We ran HSE on a neutral Be vacancy (10-fold site) in Be17Hf2 (R-3m) (38-atom cell, Be-rich) (remark: doubtful: it includes the strain energy of another functional's geometry) and found that its ΔEf is 2.08 eV.
We ran r²SCAN on a neutral Se-on-S antisite in FeSeS (No. 14) (24-atom cell, from the pure elements) and found that its ΔEf is 0.48 eV.
When a neutral S-on-Mo antisite (next to 3 S and 3 Se) in WMo2S3Se3 (No. 156) (36-atom cell, from the pure elements) is calculated with rVV10, the ΔEf is 5.31 eV.
When the neutral Cd self-interstitial in CsCdZn3As3 (No. 25) (32-atom cell, from the pure elements) is calculated with r2SCAN+SOC (remark: doubtful: it includes the strain energy of another functional's geometry), the ΔEf is 2.53 eV.
When a neutral vacancy on the Ta sublattice (site 3 of 3) in Ta3V4Sn (No. 123) (32-atom cell, from the pure elements) is calculated with SevenNet-l3i5 (machine-learned potential), the ΔEf is 2.38 eV.
When a neutral vacancy on the Sn sublattice (site 1 of 3) in La2Ag3CuSn4 (No. 115) (30-atom cell, from the pure elements) is calculated with PET-OMAD-S (machine-learned potential), the ΔEf is 1.01 eV.
We ran r²SCAN on neutral interstitial N in SrPd12 (No. 71) (26-atom cell, Pd-rich) and found that its ΔEf is 0.90 eV.
When a neutral Zr vacancy (3-fold site) in Zr4AlN2 (Cmcm) (28-atom cell, from the pure elements) is calculated with MS-PBEl (remark: doubtful: it includes the strain energy of another functional's geometry), the ΔEf is 2.53 eV.
When a neutral vacancy on the Te sublattice (site 3 of 3) in ordered HfPtSe2.5Te1.5 (No. 6) (24-atom cell, from the pure elements) is calculated with SevenNet-l3i5 (machine-learned potential) (remark: doubtful: it includes the strain energy of another functional's geometry), the ΔEf is 1.15 eV.
We ran GGA-PBEsol on a neutral vacancy on the Mg sublattice (site 2 of 5) in Mg14AgIn (No. 123) (32-atom cell, from the pure elements) and found that its ΔEf is 0.93 eV.
We ran GGA-PBEsol on the neutral N self-interstitial in Zr4InGeN2 (No. 187) (32-atom cell, from the pure elements) and found that its ΔEf is 0.19 eV.
We ran HSE on a neutral P-on-Al antisite (site 5 of 5) in InAl5N5P (No. 156) (48-atom cell, from the pure elements) (remark: doubtful: it includes the strain energy of another functional's geometry) and found that its ΔEf is 5.35 eV.
When a neutral Zr vacancy (next to 2 La and 10 Zr) in LaZr8 (I4/mmm) (27-atom cell, Zr-rich) is calculated with r²SCAN, the ΔEf is 1.37 eV.
When a neutral Pt-on-Al antisite in PtPd2Al (No. 69) (32-atom cell, from the pure elements) is calculated with OFR2 (remark: doubtful: it includes the strain energy of another functional's geometry), the ΔEf is 3.14 eV.
When a neutral vacancy on the Ta sublattice (site 2 of 2) in TaWMoP3 (No. 25) (48-atom cell, from the pure elements) is calculated with GGA-PBEsol, the ΔEf is 3.30 eV.
We ran GGA-PBEsol on a neutral Ni vacancy (site 1 of 2) in WNi3 (I4/mmm) (36-atom cell, W-rich) and found that its ΔEf is 1.77 eV.